Calculated properties

formula	space group	system	method	remark	result	observed
Hf$_2$O$_8$SiSn	I$\bar{4}$m2	-	DFT (PBEsol)	-	cell volume per atom 12 Å3/atom	-
ordered Ta$_{0.25}$Nb$_{0.75}$C	Pm$\bar{3}$m	-	DFT (PBE)	-	bulk modulus B$_0$ 307 GPa	-
rocksalt MgS	-	-	r2SCAN meta-GGA	-	lattice parameter along the a axis 5.195 angstrom	a = 5.2 Å (cubic, 298 K)
(100)-oriented GaS$_2$SeTi$_2$ surface	C2	14.1 Å thin film	DFT (PBE)	doubtful: it includes the strain energy of another functional's geometry	surface energy -0.1 J m⁻²	-
ScInAl2N4	P3m1	(11-20) surface, 5.0 Å film	HSE06 hybrid DFT	-	calculated band gap E$_g$ 2.2 eV	-
In2Al2N3P	Cm	(010) surface, 8.8 Å film	r2SCAN meta-GGA	-	calculated band gap E$_g$ 1.2 eV	-
Ge$_4$HfSi$_2$Ta$_2$	P2	-	DFT (PBE)	doubtful: it includes the strain energy of another functional's geometry	mixing energy relative to Ta$_3$Ge$_4$Si$_2$ and Hf$_3$Ge$_4$Si$_2$ in the C222 structure -11.74 meV/atom	-
AlCu$_2$InO$_4$	R$\bar{3}$m	neutral missing indium atom (v$_\text{In}$), 32-atom simulation cell	DFT (PBEsol)	-	average outward relaxation of the first-neighbor shell around the defect 0.087 angstrom; maximum host-atom displacement 0.203 angstrom	-
tetragonal SrTiO3	I4/mcm	(100) surface, 8.2 Å film	PET-OMAD-S (machine-learned potential)	-	surface energy 1.1 J m⁻²	-
ordered FeTe$_{1.5}$S$_{0.5}$	Pm	-	DFT (PBE)	-	DOS near E$_F$ (about ±0.4 eV) 0.323 states/eV per atom	-
Hf$_2$NbO$_8$Ti	I$\bar{4}$m2	-	DFT (PBEsol)	-	cell volume per atom 10 Å3/atom	-
(001)-oriented monoclinic Ga$_2$O$_3$ surface	-	11.3 Å thin film	HSE06@PBE	-	EA 5.3 eV	Ga2O3 (C2/m): electron affinity 4 eV (approximate)